Calculated properties

monoclinic Ti<sub>3</sub>Nb<sub>2</sub>Ge<sub>3</sub> (Cm, monoclinic) was studied in DFT-r2SCAN, where its density equals 6.91 g/cm³, its cohesive energy equals 5.47 eV/atom and its states at Fermi level equals 0.56 per eV per atom. Pt6Pb4P (P-6m2) was studied in DFT-r2SCAN, where its density equals 14.30 g/cm³, its cohesive energy equals 4.64 eV/atom and its states at Fermi level equals 0.424 per eV per atom. cubic YPd<sub>2</sub>Sb (Fm-3m, cubic) was studied in DFT-PBEsol, where its density equals 9.30 g/cm³ and its states at Fermi level equals 0.33 per eV per atom. Within r²SCAN+rVV10, tetragonal BaPd<sub>2</sub>Sb<sub>2</sub> (I4/mmm, tetragonal) is found to have a density of 8.02 g/cm³, an energy above competing phases of 12 meV/atom, a cohesive energy of 4.20 eV/atom and a states at Fermi level of 0.39 per eV per atom. Within r²SCAN+rVV10, rhombohedral Y<sub>6</sub>H<sub>8</sub>Se<sub>5</sub> (R3m, rhombohedral) is found to have a density of 5.24 g/cm³, an energy above competing phases of 76 meV/atom, a cohesive energy of 4.48 eV/atom and a states at Fermi level of 0.08 per eV per atom. Within r²SCAN+rVV10, rhombohedral CaCN<sub>2</sub> (calcium carbodiimide) (R-3m, rhombohedral) is found to have a density of 2.32 g/cm³, an energy above competing phases of -451 meV/atom and a cohesive energy of 5.94 eV/atom. Experimentally, it has a density of 2.29 g/cm³ (trigonal, 293 K). Within DFT-r2SCAN, tetragonal V<sub>4</sub>ZnGe<sub>2</sub>Si (I4/mcm, tetragonal) is found to have a density of 6.65 g/cm³, an energy above competing phases of 34 meV/atom, a cohesive energy of 4.46 eV/atom and a states at Fermi level of 0.43 per eV per atom. orthorhombic ScTe<sub>5</sub> (Fmm2, orthorhombic) was studied in r²SCAN+rVV10, where its density equals 5.45 g/cm³, its energy above competing phases equals 111 meV/atom, its cohesive energy equals 3.28 eV/atom and its states at Fermi level equals 0.33 per eV per atom. Within DFT-r2SCAN, cubic HoPdCu<sub>4</sub> (F-43m, cubic) is found to have a density of 10.27 g/cm³, an energy above competing phases of -24 meV/atom and a states at Fermi level of 0.62 per eV per atom. Within DFT-r2SCAN, tetragonal ZrIr<sub>4</sub>AuAl<sub>2</sub> (P4/mmm, tetragonal) is found to have a density of 15.50 g/cm³, a cohesive energy of 6.42 eV/atom and a states at Fermi level of 0.297 per eV per atom. Within DFT-r2SCAN, tetragonal NaHf<sub>4</sub>SiSb<sub>2</sub> (I4/mcm, tetragonal) is found to have a density of 10.27 g/cm³, an energy above competing phases of 92 meV/atom, a cohesive energy of 5.11 eV/atom and a states at Fermi level of 0.60 per eV per atom. Th2Ga (I4/mcm) was studied in DFT-PBE, where its density equals 10.64 g/cm³, its energy above competing phases equals -18 meV/atom, its cohesive energy equals 5.43 eV/atom and its states at Fermi level equals 0.97 per eV per atom. Within DFT-r2SCAN, tetragonal CaO<sub>2</sub> (calcium dioxide) (I4/mmm, tetragonal) is found to have a density of 3.33 g/cm³ and a cohesive energy of 4.67 eV/atom. In the lab, it shows a density of 3.23 g/cm³. Within DFT-PBE, NaCl-type thorium(IV) carbide is found to have a density of 10.59 g/cm³, an energy above competing phases of 7 meV/atom, a cohesive energy of 7.35 eV/atom and a states at Fermi level of 0.50 per eV per atom. As measured, it has a density of 10.67 g/cm³ (NaCl type, X-ray density) and a cohesive energy of 1435 kJ/mol (heats of formation). Within r²SCAN+rVV10, Hg3S2F2 (I213) is found to have a density of 8.83 g/cm³, an energy above competing phases of -62 meV/atom and a cohesive energy of 2.37 eV/atom. Experimentally, it has a density of 8.64 g/cm³ (powder, pycnometry). monoclinic K<sub>2</sub>ZnP<sub>2</sub>O<sub>7</sub> (dipotassium zinc diphosphate) (C2, monoclinic) was studied in DFT-r2SCAN, where its density equals 2.83 g/cm³ and its cohesive energy equals 4.79 eV/atom. Within DFT-r2SCAN, rhombohedral La<sub>3</sub>Pt<sub>9</sub>H (R3m, rhombohedral) (spin polarisation off) is found to have a density of 15.25 g/cm³, a cohesive energy of 5.94 eV/atom and a states at Fermi level of 0.632 per eV per atom. cubic Lu<sub>3</sub>InC (Pm-3m, cubic) was studied in DFT-r2SCAN, where its density equals 10.07 g/cm³, its energy above competing phases equals -196 meV/atom, its cohesive energy equals 5.31 eV/atom and its states at Fermi level equals 0.07 per eV per atom. orthorhombic LaNiSi (Cmce, orthorhombic) was studied in r²SCAN+rVV10, where its density equals 6.07 g/cm³, its energy above competing phases equals -37 meV/atom, its cohesive energy equals 5.41 eV/atom and its states at Fermi level equals 0.37 per eV per atom. Li2Be3S4 (P-4m2) was studied in DFT-r2SCAN, where its density equals 2.22 g/cm³, its energy above competing phases equals 71 meV/atom and its cohesive energy equals 4.18 eV/atom. CsMgH3 (R-3m) was studied in DFT-r2SCAN, where its density equals 3.20 g/cm³, its energy above competing phases equals -1 meV/atom and its cohesive energy equals 2.21 eV/atom. rhombohedral Sn<sub>4</sub>As<sub>3</sub> (R-3m, rhombohedral) was studied in r²SCAN+rVV10, where its density equals 6.66 g/cm³, its energy above competing phases equals -7 meV/atom, its cohesive energy equals 3.38 eV/atom and its states at Fermi level equals 0.26 per eV per atom. tetragonal HfGeAs (P4/nmm, tetragonal) was studied in DFT-r2SCAN, where its density equals 9.78 g/cm³, its energy above competing phases equals 54 meV/atom, its cohesive energy equals 5.08 eV/atom and its states at Fermi level equals 0.31 per eV per atom. monoclinic LuSbO<sub>4</sub> (P2/c, monoclinic) was studied in DFT-r2SCAN, where its density equals 8.03 g/cm³, its energy above competing phases equals 18 meV/atom and its cohesive energy equals 5.62 eV/atom. Within DFT-r2SCAN, monoclinic Ti<sub>2</sub>ON<sub>2</sub> (C2/c, monoclinic) is found to have a density of 4.48 g/cm³ and a cohesive energy of 6.44 eV/atom. Ni11Bi3As10 (R-3m) was studied in DFT-r2SCAN, where its density equals 8.69 g/cm³, its energy above competing phases equals 38 meV/atom, its cohesive energy equals 3.84 eV/atom and its states at Fermi level equals 0.49 per eV per atom. Within DFT-r2SCAN, tetragonal BaZnF<sub>4</sub> (barium zinc fluoride) (I4<sub>1</sub>/a, tetragonal) is found to have a density of 4.64 g/cm³, an energy above competing phases of 47 meV/atom and a cohesive energy of 4.53 eV/atom. rhombohedral Tl<sub>3</sub>BS<sub>3</sub> (R3m, rhombohedral) was studied in r²SCAN+rVV10, where its density equals 6.75 g/cm³, its energy above competing phases equals 32 meV/atom and its cohesive energy equals 3.71 eV/atom. LaScGa (I4/mmm) was studied in DFT-PBE, where its density equals 5.26 g/cm³, its energy above competing phases equals 8 meV/atom and its cohesive energy equals 4.11 eV/atom. cubic CaLa<sub>3</sub> (Pm-3m, cubic) was studied in DFT-PBE, where its density equals 5.00 g/cm³, its energy above competing phases equals 66 meV/atom, its cohesive energy equals 3.59 eV/atom and its states at Fermi level equals 1.70 per eV per atom. rhombohedral BaHgO<sub>2</sub> (R-3m, rhombohedral) was studied in r²SCAN+rVV10, where its density equals 6.57 g/cm³, its energy above competing phases equals -127 meV/atom and its cohesive energy equals 3.96 eV/atom. Within DFT-r2SCAN, Tl2BaCr2O8 (R-3m) is found to have a density of 6.08 g/cm³, an energy above competing phases of -6 meV/atom and a cohesive energy of 4.79 eV/atom.